Computed values

Compound	Symmetry	System	Functional	Remark	Result
MnFeAs	F4̄3m, cubic	Mg on the Mn site, 1/8 substitution	GGA-PBEsol	doubtful	density of states within about 0.4 eV of the Fermi level 0.629 states/eV per atom; spin polarisation near the Fermi level 85.10 %; net spin moment of the cell 11 μB; largest spin moment on one atom 2.411 μB
Zr2InAl	I-4m2	(100) surface, 6.2 Å film	HSE	-	work function 3.73 eV
(101̄0)-oriented Hf₂GaN surface	P6₃/mmc, hexagonal	d_slab = 11.0 Å	GGA-PBEsol	-	density of states within about 0.2 eV of the Fermi level 0.535 states/eV per atom
(001)-oriented β-BiFeO₃ surface	Pnma, orthorhombic	d_slab = 8.1 Å	HSE	not the ground state	net moment 0.87 μB/atom
MgCu5	R32	(10-10) surface, 7.8 Å film	r²SCAN+rVV10	-	calculated band gap 0.00 eV
FrCoF₃	P6₃/mmc, hexagonal	Fe on the Co site, 1/6 substitution	r²SCAN	-	net spin moment of the cell 19 μB
Rb₂GeCl₄Br₂	I4/mmm, tetragonal	neutral missing Cl atom, 36-atom supercell, elemental reference states	BLYP+D3	doubtful: it includes the strain energy of another functional's geometry	defect formation energy 1.59 eV
(010)-oriented Cs₂CaClI₃ surface	Immm, orthorhombic	d_slab = 9.1 Å	HSEsol	-	calculated smallest direct gap 4.409 eV